Computed values

HSE06 predicts that monoclinic SnSiSe3 (space group Cc, #9) has a calculated band gap of 1.30 eV.